When butyl(dimethylamino)dimethylsilane adsorbed on methylated amorphous SiO2 (a model of SiOCH), with 2.8 Si-CH3 and 1.4 OH per nm² (1.45 nm² cell) is calculated with r2SCAN+rVV10 (remark: one patch of a glass that a learned potential made; the slab may have a lower form), the shortest distance from the molecule's N to the surface's H is 1.60 Å and the net Bader charge of the adsorbed molecule is 0.10 e.